glassy tin-germanium-silicon-tellurium (14 at.% Sn, 23 at.% Ge, 6 at.% Si and 57 at.% Te)
functional: r2SCAN with HSE06's shift
remark: a learned potential made the glass; this method failed a lab check: Tauc gap, between like materials
theoretical band gap energy by the Tauc method: 0.285 eV

amorphous Ta77Si23 oxide
functional: r2SCAN with HSE06's shift
remark: a learned potential made the glass
theoretical band gap energy by the Tauc method: 4.833 eV
refractive index n at λ = 633 nm: 1.953